Ag1 Sb3 Te4 (I4/mmm, No. 139) was studied in DFT-r2SCAN, where its mean atomic volume equals 30 Å³/atom.
Within PET-OMat-S (machine-learned potential), Cs2 I6 U1 (P-3m1, No. 164) is found to have a mean atomic volume of 51 Å³/atom.
Al2 Au2 Cu3 (C2/m, No. 12) was studied in DFT-PBEsol, where its mean atomic volume equals 14 Å³/atom.
TiRhCuSn (F-43m) was studied in DFT-PBEsol, where its mean atomic volume equals 15 Å³/atom.
Within PET-OMat-S (machine-learned potential), MnCo2Bi3S6 (C2/m) is found to have a mean atomic volume of 21 Å³/atom.
Within DFT-HSE06, Ta2 W3 (Fmmm, No. 69) is found to have a mean atomic volume of 17 Å³/atom.
Within DFT-PBEsol, Al3 V2 (Cmcm, No. 63) is found to have a mean atomic volume of 14 Å³/atom.
As1 La1 Pd1 (Cmcm, No. 63) was studied in optPBE-vdW, where its mean atomic volume equals 23 Å³/atom.
Within BEEF-vdW, ordered CoSi$_{0.75}$Ge$_{0.25}$ (Cm, No. 8) is found to have a mean atomic volume of 12 Å³/atom.
Within DFT-PBEsol, Ca2 Cu1 Pd2 (Immm, No. 71) is found to have a mean atomic volume of 20 Å³/atom.
Within r2SCAN+SOC, Ir4 Ru1 Sc6 (Immm, No. 71) is found to have a mean atomic volume of 18 Å³/atom.
AgC4N3 (Ima2) was studied in r2SCAN+D4, where its mean atomic volume equals 15 Å³/atom.
Within DFT-PBEsol, CdHg2Zn2Te5 (C2) is found to have a mean atomic volume of 32 Å³/atom.
Within PET-OMat-S+D3(BJ) (machine-learned potential), W3Se3S2Te (Cm) is found to have a mean atomic volume of 20 Å³/atom.
Within MACE-MPA-0 (machine-learned potential), Ni2AgAl3 (P4/mmm) is found to have a mean atomic volume of 13 Å³/atom.
ordered CdSi$_{0.25}$Ge$_{0.75}$PAs (P1, No. 1) was studied in DFT-PBEsol, where its mean atomic volume equals 23 Å³/atom.
N2 Nb1 Y1 (Pnma, No. 62) was studied in DFT-PBEsol, where its mean atomic volume equals 12 Å³/atom.
Within DFT-PBEsol, In4ZrTe4 (P-1) is found to have a mean atomic volume of 29 Å³/atom.
Within DFT-HSE06, Cu1 K2 Nb1 Se4 (Fddd, No. 70) is found to have a mean atomic volume of 30 Å³/atom.
ordered Cd$_{0.8}$Zn$_{0.2}$S$_{0.6}$Se$_{0.4}$ (Cm, No. 8) was studied in DFT-r2SCAN, where its mean atomic volume equals 25 Å³/atom.
Within DFT-HSE06, Ag2 Hg1 Se4 Si1 (I-42m, No. 121) is found to have a mean atomic volume of 26 Å³/atom.
Ag1 Cl1 Cs2 (Cmcm, No. 63) was studied in DFT-PBEsol, where its mean atomic volume equals 42 Å³/atom.
In1 Ni5 Sn2 (Cmmm, No. 65) was studied in DFT-PBEsol, where its mean atomic volume equals 14 Å³/atom.
Within DFT-PBEsol, Ba1 Ga2 Si2 (Cmcm, No. 63) is found to have a mean atomic volume of 22 Å³/atom.